Within hybrid DFT (HSE06), Tc on In's site in bixbyite In2O3 (space group Ia-3) (charge +1, spin 3/2, on the In site with 6 O at a mean 2.18 Å, about S6 symmetry) is found to have a summed spin population Σρ(In) of 0.07 electrons, a summed spin population Σρ(O) of 0.45 electrons and a summed spin population Σρ(Tc) of 2.48 electrons.